First-principles data

With rev-vdW-DF2, we obtain for Ru(acac)3 adsorbed on Ru(10-15) precovered with 4.1 CH3 per nm² (1.69 nm² cell, acac: acetylacetonate) a shortest bond from adsorbate Ru to surface Ru of 2.59 Å, a d_min(O–Ru), adsorbate O to surface Ru of 1.99 Å, a d_min(C–Ru), adsorbate C to surface Ru of 2.23 Å, a maximum C-C bond length within the adsorbate of 1.52 Å, a maximum Ru-O bond length within the adsorbate of 2.10 Å and a maximum C-O bond length within the adsorbate of 1.36 Å.